formula, space group, case, theory, remark, E_surf [J/m^2]
CaRh2O4 (calcium rhodium oxide), Pnma, (100) surface plane, r²SCAN, -, 1.47
Mg2Ti4N3 (magnesium titanium nitride), R-3m, (0001) surface plane, r²SCAN, -, 0.87
AgTaF6 (silver tantalum fluoride), P4_2/mcm, (112) surface plane, r²SCAN, -, 0.18
Ti7AcRb32O31F, P1, (011) surface plane, r²SCAN, perhaps lowered by a distortion, 0.39
Ir2TaZrGeSb, P-4m2, (201) surface plane, r²SCAN, may be polar, 2.04
NbWB, Cmcm, (061) surface, r²SCAN, -, 3.56
Zr2TaAlC2 (zirconium tantalum aluminum carbide), P6_3/mmc, (0001) surface plane, r²SCAN, -, 2.02
BiCuS2, Pnma, (015) surface, r2SCAN+D4, -, 0.47
CaCdZn2F8 (calcium cadmium zinc fluoride), I-4, (112) surface plane, r²SCAN, -, 0.62
Ni3Zn, Pm-3m, (100) surface, r²SCAN, -, 2.15
ThRuInH2 (thorium ruthenium indium hydride), P6_3/mmc, "(10-12) surface plane, alt. termination", PBEsol, -, 1.11
Na3Ca2Th3F18 (sodium calcium thorium fluoride), I-43m, (100) surface plane, r2SCAN+rVV10, perhaps lowered by a distortion, 0.81
Cu-Zn-Al compound CuZnAl, F-43m, (111) surface plane, r²SCAN, -, 1.12
RbCsC2O4, P2_1/c, (010) surface plane, r2SCAN+rVV10, -, 0.30
PtGaGe (platinum gallium germanide), F-43m, (211) surface plane, r²SCAN, -, 1.17
CsSc2ThAsTe3, P-3m1, (0001) surface, r²SCAN, -, 0.36
Ba2FeTiO6, I4/mmm, (111) surface, r²SCAN, -, 0.89
pyrite-type IrSe2, -, (211) surface plane, r²SCAN, -, 0.48
Rh2WO6, P-31m, (10-11) surface, PBEsol, -, 1.41
Sr6Ca3Sn7Se16 (strontium calcium tin selenide), Pm-3n, (211) surface plane, r2SCAN+rVV10, -, 0.84
Pb3LiSiS4Br3, P6_3, (21-31) surface plane, r²SCAN, -, 0.27
Hf8O15 (hafnium oxide), P1, (010) surface plane, r²SCAN, may be polar, 1.48
Sc-Fe-Ru-Al compound Sc2Fe2RuAl, C2/m, (11-2) surface plane, r²SCAN, -, 1.93
A15 AlMo3, Pm-3n, (100) surface plane, PBEsol, -, 3.06
Tl6Si2O7, P-3, (11-20) surface, r²SCAN, -, 0.21
Ba4Pt3Si20 (barium platinum silicide), Pm-3n, (211) surface plane, r²SCAN, -, 0.99
CdInF3 (cadmium indium fluoride), P4/nmm, (103) surface plane, r2SCAN+rVV10, -, 0.41
Hf-Ti-Al compound Hf2Ti19Al39, Pmmm, (100) surface plane, r²SCAN, -, 1.92
LiBaSnTaO6, R3, (01-15) surface, r²SCAN, may be polar, 1.32
NbO2 (niobium oxide), P2_1/c, (110) surface plane, r²SCAN, -, 1.07
Nb6O (niobium oxide), P4_2/mnm, (112) surface plane, r²SCAN, -, 2.03
La-Mg-Ni compound LaMg2Ni9, R-3m, (11-23) surface plane, r²SCAN, -, 1.85